Calculated properties

When Ni3RuY4 (110) in P4/mmm, #123 (7.1 Å thin film) is calculated with HSE06, the work function is 3.40 eV. We ran BEEF-vdW on Ti3C2O (010) in C2/m, #12 (4.5 Å thin film) and found that its work function is 3.66 eV. When InNi3Mg2 (11-20) in P6_3/mmc, #194 (7.6 Å thin film) is calculated with r2SCAN+rVV10, the work function is 3.90 eV. When a (100) film of AgMgSr (~9 Å thick, indexed on the ordered crystal's axes, outermost Ag replaced by Cu) is calculated with HSE06, the work function is 2.93 eV. When Al2Cu4Y (101) in I4/mmm, #139 (4.0 Å thin film) is calculated with PBEsol, the work function is 4.69 eV. When CuW4Ta5 (101) in P4/mmm, #123 (12.6 Å thin film) is calculated with r²SCAN, the work function is 3.93 eV. We ran HSE06 on Al4CuCo3 (110) in P2/m, #10 (11.5 Å thin film) and found that its work function is 4.53 eV. When In3Ag8 (110) in C2/m, #12 (11.2 Å thin film) is calculated with LDA, the work function is 4.47 eV. When the (0001) surface of TaRh3 in R-3m (11.0 Å film) is calculated with r2SCAN+SOC, the work function is 4.90 eV. We ran HSE06 on PdRhLa2Ge4 (110) in Amm2, #38 (6.2 Å thin film) and found that its work function is 3.89 eV. When a (100) film of PdSc2Si2 (~13 Å thick, indexed on the ordered crystal's axes, outermost Sc replaced by Zr) is calculated with r²SCAN, the work function is 3.74 eV. When SnFe5 (10-10) in P-3m1, #164 (14.2 Å thin film) is calculated with r²SCAN, the work function is 3.95 eV.